{"compound": "trigonal HfSeS", "space_group": "P3m1", "method": "r²SCAN+rVV10", "min ω_opt(Γ) [cm^-1]": 116, "maximum zone-center phonon frequency with LO-TO splitting [cm^-1]": 316, "average polar-mode frequency ⟨ω⟩ [cm^-1]": 122}